P-4m2 InGaSb2(100) [zincblende (110)] on R-3c LaAlO3(10-14) by r2SCAN+rVV10 → work of separation 0.69 J/m², shortest distance across 2.20 Å, interface dipole 0.57 eV
R-3m BaSiF6(11-20) on C2/c Y2GeO5(10-1) by r2SCAN+rVV10 → work of separation 0.71 J/m², shortest distance across 2.35 Å, interface dipole -0.41 eV
ZrN(100)/rhombohedral MoS$_2$(0001) junction by r2SCAN+rVV10 (remark: this method failed a lab check: work of separation) → work of separation 1.02 J/m²
La$_2$SiO$_5$(010)/BaAl$_2$O$_4$(0001) junction by r2SCAN+rVV10 → work of separation 1.81 J/m², shortest distance across 1.75 Å, interface dipole -0.43 eV
SrSi$_6$N$_8$(010)/monoclinic HfZrO$_4$(001) [ferroelectric hafnia (100)] junction by r2SCAN+rVV10 → work of separation 2.47 J/m², shortest distance across 1.66 Å, interface dipole 1.22 eV
CoF$_2$(110)/Ca$_3$SiO(001) junction by r2SCAN+rVV10 → work of separation 1.65 J/m², shortest distance across 2.22 Å, interface dipole 2.93 eV
Pnma Sr2Ge(100) on P2/c ZnWO4(010) by r2SCAN+rVV10 → work of separation 1.09 J/m², shortest distance across 2.43 Å, interface dipole -2.15 eV
P63/mmc Hf(10-11) on F-43m GaAs(110) by r2SCAN+rVV10 (remark: this method failed a lab check: work of separation) → work of separation 2.57 J/m²